1. gaseous RuO2(OH)⁻, singlet, anion of: hydroxodioxoruthenium: ωB97X-D3(BJ) zero-point energy 0.526 eV, lowest harmonic frequency 213 cm⁻¹, maximum harmonic vibrational wavenumber 3840 cm⁻¹
2. gaseous AlMe2(CH2tBu), name: dimethyl(neopentyl)aluminium: ωB97X-D3(BJ) zero-point energy 6.014 eV
3. gaseous SnH(OMe)2⁻, singlet, anion of: hydridodimethoxotin: ωB97X-D3(BJ) zero-point energy 2.385 eV
4. gaseous CdCl2⁺, doublet, cation of: cadmium dichloride: ωB97X-D3(BJ) zero-point energy 0.047 eV
5. gaseous ReI, name: rhenium monoiodide: ωB97X-D3(BJ) (remark: a ground state's spin is unsure) zero-point energy 0.012 eV, harmonic wave number ν̃_harm 190 cm⁻¹
6. gaseous SiClBr3⁻, doublet, anion of: tribromochlorosilane: ωB97X-D3(BJ) zero-point energy 0.120 eV, lowest harmonic frequency 62 cm⁻¹, maximum harmonic vibrational wavenumber 492 cm⁻¹
7. gaseous SbS⁺, singlet, cation of: antimony monosulfide: ωB97X-D3(BJ) zero-point energy 0.038 eV, harmonic wave number ν̃_harm 619 cm⁻¹
8. gaseous BCl2(OH2), name: aquadichloroboron: ωB97X-D3(BJ) zero-point energy 0.841 eV, lowest harmonic frequency 50 cm⁻¹, maximum harmonic vibrational wavenumber 3794 cm⁻¹